According to r2SCAN+rVV10, ordered MgSe0.75S0.25 [Pmn21, #31] (remark: without LO-TO splitting) has a highest optical phonon frequency at Γ of 342 1/cm.

At the r2SCAN+rVV10 level, Sr2AuP [P21/m] (remark: without LO-TO splitting) shows a highest optical phonon frequency at Γ of 199 1/cm.

According to r2SCAN, aluminum tantalate [P21/c, #14] (remark: without LO-TO splitting) has a highest optical phonon frequency at Γ of 894 1/cm.

At the r2SCAN level, MgAs2O4 [P42/mbc] (remark: without LO-TO splitting) shows a highest optical phonon frequency at Γ of 853 1/cm.